Computed values

ScMo2Cr in P2/m / SevenNet-0 (machine-learned potential) / lowest optical phonon at the zone centre (negative if imaginary): 94.09 cm⁻¹
NbWVSi<sub>6</sub> in #42 / MACE-MPA-0 (machine-learned potential) / volume: 13.6 Å³/atom